First-principles data

h-boron nitride, O–O defect pair (ON–ON), at the measured lattice, charge -1, C1 symmetry, atom: the defect's O with the longer distance to its nearest B, with 2 B as neighbours by r2SCAN -> on-site force constant (stiffest axis, with all other atoms held) 34.2 eV/Å², on-site force constant (middle axis, with all other atoms held) 26.8 eV/Å², on-site force constant (softest axis, with all other atoms held) 8.70 eV/Å²
silicon-rich hydrogenated amorphous silicon nitride (SiN:H) with 13% H (modelled as Si52N56H16), reaction Si-H + HBr → Si-Br + H2 of one molecule with one Si-H bond, at one 1.49 Å bond picked as typical, with the attacked Si bonded to 2 H and 2 N, and the leaving H to 1 Si, in the product by r2SCAN+rVV10 (remark: the glass is a bond-switching model) -> distance from the attacked Si to the molecule's Br 2.24 Å
clean p(2×2)-reconstructed Si0.5Ge0.5(100) surface with asymmetric dimers, surface Si atom (bonded to 2 Si and Ge, and to C of the adsorbate; 0.6 Å below the adsorbate-free surface's top heavy atom) beside intact adsorbed Ru(EtCp)2, adsorption density 0.82 nm⁻² by HSE06 ΔSCF on r2SCAN+rVV10 geometries (remark: its lab check passed, but had no case like this; one random arrangement of the alloy; partly dissociated, with a bond stretched by over 18%) -> core-level Si 2p3/2 binding energy (from the vacuum level of the adsorbate-free surface, calibrated to one measured line) 104.43 eV, core-level Si 2p3/2 binding-energy shift (relative to the substrate's own line) 0.20 eV
cubic gallium(III) phosphide, P-site Sn (SnP), charge +1, spin 1, about C3v symmetry, nucleus: Ga with 3 P at 2.35 Å and 1 Sn at 2.53 Å, 2.53 Å from the atom with the most spin by DD-PBE0 on HSE06 geometries (remark: the ground state is unsure; rough, as it's sensitive to the k-mesh; the isotropic part lacks core polarization) -> isotropic ⁶⁹Ga hyperfine coupling a -41.8 MHz, axial ⁶⁹Ga hyperfine coupling b (A∥ = a + 2b) -1.41 MHz
amorphous SiO2 surface bearing 1.4 free OH groups per square nanometer, etch step (*O)3Si(OH) + H2O(g) + H2O(g) → (*O)2Si(OH)2 + *OH + H2O(g) (H2O breaking the Si-O back bond, with a second H2O as the proton's relay), reacting Si initially has O nearest neighbors at 1.62, 1.63, 1.65 and 1.66 Å and loses its bond to the one at 1.66 Å, 1.45 nm² cell by r2SCAN+rVV10 (remark: one patch of a glass that a learned potential made; one site of one small amorphous model; the surface is metastable, as it has a lower form) -> highest occupied level of the slab (after the step, with any gaseous product gone, relative to vacuum) -8.04 eV, lowest unoccupied level of the slab (after the step, with any gaseous product gone, relative to vacuum) -2.03 eV, change in the cell's outward dipole (after the step, with any gaseous product gone, from the surface before the step) 0.00 e Å
adsorbate-free Mo (110) facet, C atom (in C10H9Ni; bonded to H, 2 C and Ni; one of 4 alike) of reacted NiCp2 (split into C10H9Ni (on Mo) and H (on Mo)), adsorption density 0.89 nm⁻² by r2SCAN ΔSCF on r2SCAN+rVV10 geometries (remark: its lab check passed, but had no case like this; other products may be lower) -> core-level C 1s binding energy (from the Fermi level, calibrated to one measured line) 284.10 eV
abstraction saddle point of the gas-phase reaction SiH2I2 + NH2 → SiHI2 + NH3, along the doublet reaction coordinate by ωB97X-D3(BJ) -> Si-H distance (breaking bond) 1.57 Å, Si-H Mayer bond order (breaking bond) 0.75, N-H distance (forming bond) 1.52 Å, N-H Mayer bond order (forming bond) 0.26
Nd-doped polar orthorhombic ZrO2 (Pca2₁) with Nd on 6.25% of cation sites and charge-compensating vacancies on 1.56% of O sites, coherent with the (001) plane of the polar phase at 0% biaxial strain, in its own most stable orientation, one SQS supercell (Zr30Nd2O63) by HSE06 on r2SCAN+rVV10 geometries (remark: not checked against measurements; 4f levels left out) -> calculated band gap (counting any defect levels) 4.8 eV